RPBE//rev-vdW-DF2 run on NH3* → NH2* + H* on Mo(321) precovered with 2.7 CH2CHCH2/nm², in-plane cell area 1.11 nm² (remark: any barrier to entering the layer is left out) finished: energy of the activated complex relative to the reactant in the gas phase = 0.51 eV
RPBE//rev-vdW-DF2 run on reaction Rh(acac)(cod)* → Rh(cyclo[CH2CH2CHCHCH2CHCHCH])(acac)* + H* on Rh(111) precovered with 15.9 Zn per nm², 1.57 nm² cell, acac: acetylacetonate, cod: 1,5-cyclooctadiene finished: energy of the activated complex relative to the reactant in the gas phase = 3.15 eV
r2SCAN+rVV10//rev-vdW-DF2 run on Ir(acac)3(ads) → Ir(CH3C(O)CC(CH3)O)(acac)2(ads) + H(ads) on O-precovered Ir(211) (5.5 O/nm²), 1.82 nm² cell, acac: acetylacetonate (remark: the same calculation in rev-vdW-DF2 missed its lab check on clean surfaces' barriers; the layer rearranges into a higher form than its reference, and a lower one may exist; the search may have missed a lower arrangement of the layer; any barrier to entering the layer is left out) finished: energy of the activated complex relative to the reactant in the gas phase = -1.60 eV
rev-vdW-DF2 run on reaction Ru(C2H5)Cp(CO)2* → Ru(CH3CH)Cp(CO)2* + H* on Ru(10-15) precovered with 8.9 O per nm², in-plane cell area 1.69 nm² (remark: this method missed its lab check on clean surfaces' barriers; the layer has a lower arrangement that the search missed; the layer rearranges into a higher form than its reference, and a lower one may exist; the search may have missed a lower arrangement of the layer; any barrier to entering the layer is left out) finished: energy of the activated complex relative to the reactant in the gas phase = -1.02 eV